Compound	Symmetry	Case	Functional	Remark	Result
Fe₃Co₂Pt₇Ni₂	P4/mmm, no. 123	-	MVS	-	density of states within about 0.4 eV of the Fermi energy 0.853 states/eV per atom; spin polarization near the Fermi level -66.36 %; highest spin moment of any atom 3.203 μ_B
Ca4Mg2Co3Rh	C2	-	HISS	-	density of states within about 0.4 eV of the Fermi energy 0.404 states/eV per atom; spin polarization near the Fermi level -7.88 %; highest spin moment of any atom 2.009 μ_B
Sc₅Sn₃	P6₃/mcm, no. 193	Ga_Sn defect, 1 of 12 replaced	r2SCAN+SOC	-	density of states within about 0.4 eV of the Fermi energy 0.653 states/eV per atom
RhPt₂	I4/mmm, no. 139	neutral Hᵢ defect, periodic cell with 27 atoms	rev-vdW-DF2	-	density of states within about 0.4 eV of the Fermi energy 1.555 states/eV per atom
Zr4AlC2Sb	P-6m2	-	HSE12s	-	density of states within about 0.4 eV of the Fermi energy 0.344 states/eV per atom
Ti4Rh5Cu	P4/mmm	neutral Rh vacancy (site 1 of 3), 40-atom cell	HSEsol	-	density of states within about 0.4 eV of the Fermi energy 0.484 states/eV per atom
TiPtSe₃Te	P3m1, no. 156	-	HSE06+D3(BJ)	-	density of states within about 0.4 eV of the Fermi energy 0.262 states/eV per atom
AuCu₂	P6₃/mmc, no. 194	Ag_Au defect, 25% Ag doping	DFT-LDA	-	density of states within about 0.4 eV of the Fermi energy 0.295 states/eV per atom
Hf2Ta2C3	P-1	neutral Ta-on-Hf antisite, 35-atom cell	GGA-PBEsol	doubtful: it relaxed to a cell whose proportions differ from the given one's by over 8%	density of states within about 0.4 eV of the Fermi energy 0.295 states/eV per atom
Zr6FeSn2	P-62m	-	r²SCAN	-	density of states within about 0.4 eV of the Fermi energy 0.982 states/eV per atom
D022 TiAl3	I4/mmm	In substituting for Ti, 1 in 16	optB86b-vdW	-	density of states within about 0.4 eV of the Fermi energy 0.459 states/eV per atom
Ca₃ZnO	R3̄m, no. 166	-	HISS	-	density of states within about 0.4 eV of the Fermi energy 0.383 states/eV per atom
cubic Laves phase PuPt₂	-	neutral v_Pu defect, periodic cell with 24 atoms	r²SCAN	-	density of states within about 0.4 eV of the Fermi energy 1.549 states/eV per atom; spin polarization near the Fermi level 64.58 %; net spin magnetic moment per cell 36.66 μ_B; highest spin moment of any atom 5.210 μ_B
LaScAl₂	P4/mmm, no. 123	Zn_Al defect, 5% Zn doping	r²SCAN	-	density of states within about 0.4 eV of the Fermi energy 0.572 states/eV per atom
Ru2PtCoAl4	P4/mmm	-	GGA-PBEsol	-	density of states within about 0.4 eV of the Fermi energy 0.457 states/eV per atom
D022 Pd₃In	-	Si_Pd defect (site 2 of 2), 1 of 24 replaced	HSE	-	density of states within about 0.4 eV of the Fermi energy 0.289 states/eV per atom